First-principles data

## orthorhombic Cr2BaO5 in Pmmn, under uniaxial strain of +1.5% in the [001] direction
HSE results
calculated lowest direct bandgap: 2.845 eV
E_strained − E_unstrained: 0.518 meV per atom
axial stress under uniaxial loading (tensile positive): 0.797 GPa

## orthorhombic Sn2SeTe in Pmn21, under uniaxial strain of +1.6% in the [100] direction
evGW@r²SCAN results
calculated lowest direct bandgap: 1.070 eV

## Tl3SeO3F3 in R3, on the lattice of Tl3TeO3F3
revPBE0 results
calculated lowest direct bandgap: 4.117 eV
median optical excitation energy: 9.130 eV

## monoclinic Hg3ZnBeTe5 in Pm
HSE results
calculated lowest direct bandgap: 0.785 eV

## cubic SnBaF6 in Fm-3m
GW (G₀W₀@r²SCAN) results
calculated lowest direct bandgap: 10.44 eV

## monoclinic Ge2H4O2SSe in Pc, at p = 2 GPa
HSE06+D3 results
calculated lowest direct bandgap: 3.805 eV
harmonic average of the effective mass of holes over crystal directions: 0.989 mₑ

## alpha-Li3N, +2% (0001) biaxial strain, out-of-plane dimension fixed
HSE results
calculated lowest direct bandgap: 2.160 eV

## monoclinic C5H14ClN3 in P21/c
HSE06+D3 results
calculated lowest direct bandgap: 5.981 eV

## tetragonal zircon VBiO4 in I41/amd, (001)-plane biaxial strain: +2.4%
r²SCAN results
calculated lowest direct bandgap: 3.068 eV

## monoclinic Nb2Cd2O7 in C2/m, at the lattice parameters of Ca2Nb2O7
HSE results
calculated lowest direct bandgap: 4.864 eV

## tetragonal CsIF in I4/mmm
EV93 results
calculated lowest direct bandgap: 2.322 eV

## LaLuV2O8 in I-4m2, -1.6% biaxial strain in the (100) plane
GGA-PBEsol results
calculated lowest direct bandgap: 2.990 eV

## tetragonal Cu4La4O4SSe3 in P4mm, under uniaxial strain of +1.6% in the [110] direction
WC results
calculated lowest direct bandgap: 1.635 eV

## tetragonal NaRbPo in P4/nmm
HSE results
calculated lowest direct bandgap: 1.944 eV
median optical excitation energy: 5.023 eV

## monoclinic ZnCs2I4 in P21/m
RS-DDH results
calculated lowest direct bandgap: 5.164 eV

## trigonal Al2GaP3 in P3m1, +1.6% [0001] uniaxial strain, lateral dimensions fixed
GW (G₀W₀@PBE) results
calculated lowest direct bandgap: 2.872 eV